Simulation summary

compound	space group	system	method	remark	result	observed
Ag$_2$CuSn (100)	Pmn2$_1$	6.9-Å-thick slab	GGA-PBEsol	-	surface energy 0.85 J/m2	-
TeSe$_5$ (100)	C2	5.3-Å-thick slab	PBE0@PBE	-	valence band maximum below the vacuum level 6.48 eV	-
antifluorite Li$_2$Se (110)	Fm-3m	17.0-Å-thick slab	RPBE	-	conduction band minimum below the vacuum level 1.51 eV	-
bcc Hg (001)	-	5.7-Å-thick slab	r2SCAN+D3(BJ)	-	valence band maximum below the vacuum level 5.53 eV	-
BaTeS$_2$ (100)	P-42$_1$m	7.2-Å-thick slab	GGA-PBEsol	-	surface energy 0.33 J/m2	-
Hf$_3$GeO$_8$	P-43m	neutral $\mathrm{H_{i}}$ defect, 24-atom supercell, referenced to the pure elements	GGA-PBE	-	formation enthalpy 3.59 eV	-
Bi2As2Se3Te3	Pm	-	LDA	doubtful: the gap is so narrow that the bands may be crossed or inverted	calculated band-gap energy 0.12 eV	-
H$_8$AsPF$_2$	Cm	-	PBE+D3(BJ)	-	cell volume per atom 24.1 Å³ per atom	-
Sb$_2$Se$_2$Te	R-3m	freestanding sheet, layer count 1	r2SCAN+D4	-	conduction band minimum below the vacuum level 4.59 eV	-
PbHCl	P6$_3$/mmc	neutral $\mathrm{Vac_{Cl}}$ defect, 24-atom supercell, referenced to the pure elements	SevenNet-0 (machine-learned potential)	-	formation enthalpy 2.45 eV	-
TiOBr	Pmmn	freestanding sheet, layer count 1	vdW-DF-cx	doubtful: it includes the strain energy of another functional's geometry	formation energy per atom -2.44 eV per atom	-
AgPd2AuSn2	P-3m1	(10-10) surface, 8.0 Å film	r²SCAN	doubtful: the cells may differ in a second way, such as a distortion that only some of them made, so their differences needn't come from the stated change	work function φ 4.54 eV	-
Li$_{15}$Si$_4$	I-43d	neutral $\mathrm{Si_{i}}$ defect, 38-atom supercell, Li-rich conditions	GGA-PBEsol	-	formation enthalpy 1.16 eV	-
Ti$_3$MoAl$_2$N$_2$	P3m1	$\mathrm{O_{N}}$ defect (next to 6 Ti), substituted fraction x = 1/8	GGA-PBE	-	substitutional energy -1.22 eV	-
GaAlAsP	I2$_1$2$_1$2$_1$	-	PET-OMat-S (machine-learned potential)	-	polycrystalline shear modulus in the Voigt-Reuss-Hill approximation 43.32 GPa; modulus of elasticity (Hill average) 107.8 GPa; ΔH$_{mix}$ relative to GaAlAs$_2$ (P-4m2) and GaAlP$_2$ (P-4m2) 3.249 meV/atom; ν (Hill average) 0.245; empirically estimated Vickers hardness 6.541 GPa; longitudinal wave velocity of the polycrystalline aggregate 5.815 km s⁻¹	-
TaNbO$_5$	C2/m	-	SevenNet-l3i5 (machine-learned potential)	-	formation energy per atom -2.68 eV per atom	-
θ-Al2O3	C2/m	(100) surface, 22.9 Å film	rigid-ion Morse (force field)	-	surface energy 1.73 J/m2	Al2O3 (phase not stated): mean surface energy = 0.905 J/m² (face)
SnPtTe$_4$	Imma	-	PET-MAD-S 1.6 (machine-learned potential)	-	formation energy per atom -0.28 eV per atom	-
ZrSeTe	P-6m2	-	LDA	-	DOS within ~0.4 eV of E$_F$ 0.573 states/eV per atom	-
Zn$_2$SSe (010)	Cm	9.7-Å-thick slab	r²SCAN	-	calculated band-gap energy 2.66 eV	-
zinc-blende SiGe (110)	-	7.8-Å-thick slab passivated with hydrogen	GGA-PBE	-	conduction band minimum below the vacuum level 3.34 eV	-
SrLaCuO$_4$ (100)	I4mm	7.6-Å-thick slab	LDA	-	surface energy 1.20 J/m2	-
Hf$_3$Sn$_3$N$_8$	R-3m	$\mathrm{In_{Sn}}$ defect (6-fold site), substituted fraction x = 1/6	GGA-PBE	doubtful: it includes the strain energy of another functional's geometry	substitutional energy 0.91 eV	-
Ga2InP2As	Cm	neutral Ga-on-In antisite, 30-atom cell, from the pure elements	PET-OMat-S (machine-learned potential)	-	formation enthalpy -0.30 eV	-